{"compound": "TiNbFe3Pt3", "space_group": "Pmmm", "system": "2:2 superlattice", "method": "PBEsol", "ρ [g/cc]": 13.67, "average nearest-neighbor distance ⟨d_NN⟩ [Å]": 2.613, "a [Å]": 3.783, "b-axis length [Å]": 3.831, "c-axis length [Å]": 14.97, "average distance from Nb to its 12 nearest neighbors [Å]": 2.685}
{"compound": "Sr2Mg4CuAu", "space_group": "Amm2", "system": "1:1 superlattice", "method": "BEEF-vdW", "density of states within about 0.4 eV of the Fermi energy [states/eV per atom]": 0.545}
{"compound": "MoPt2-type VPt2", "space_group": "Immm", "method": "rSCAN", "density of states within about 0.4 eV of the Fermi energy [states/eV per atom]": 0.682}
{"compound": "Y6Ga2CN", "space_group": "P4/mmm", "system": "2:2 superlattice", "method": "r²SCAN", "density of states within about 0.4 eV of the Fermi energy [states/eV per atom]": 0.296}
{"compound": "rock-salt cadmium(II) telluride", "method": "HSE12s", "density of states within about 0.4 eV of the Fermi energy [states/eV per atom]": 0.345}
{"compound": "BaSrZn2Si2", "space_group": "P4mm", "method": "HSE06", "calculated bandgap energy [eV]": 0.00}
{"compound": "cubic calcium zirconium oxide", "method": "HSE06", "calculated bandgap energy [eV]": 4.90}
{"compound": "Zn2VSe2S2", "space_group": "C2", "system": "1:1 superlattice", "method": "SevenNet-l3i5 (machine-learned potential)", "Debye temperature derived from elastic moduli [K]": 243.6}
{"compound": "SrSb2", "space_group": "P21/m", "method": "r²SCAN", "calculated bandgap energy [eV]": 0.00}
{"compound": "Hf4CuZnGa2", "space_group": "R-3m", "method": "SevenNet-0 (machine-learned potential)", "volume [Å³/atom]": 17.8}
{"compound": "Sc2GaS", "space_group": "P63/mmc", "method": "HSE06", "remark": "doubtful: it includes the strain energy of another functional's geometry", "ΔE_f [eV per atom]": -1.30}
{"compound": "MgHgCd2Se4", "space_group": "P2221", "system": "2:2 superlattice", "method": "HSE06", "volume [Å³/atom]": 28.4}
{"compound": "U2CuNiP4", "space_group": "P-4m2", "system": "1:1 superlattice", "method": "r²SCAN", "remark": "doubtful", "ΔE_f [eV per atom]": -0.86}
{"compound": "Zn2SeS", "space_group": "P-4m2", "system": "2:2 superlattice", "method": "r2SCAN+D3(BJ)", "volume [Å³/atom]": 20.8}
{"compound": "TiZnMg2", "space_group": "P4/mmm", "method": "r²SCAN", "calculated bandgap energy [eV]": 0.00}
{"compound": "Pt4NiCu3", "space_group": "P4/mmm", "method": "mBEEF", "net magnetic moment μ [Bohr magnetons per atom]": 0.23}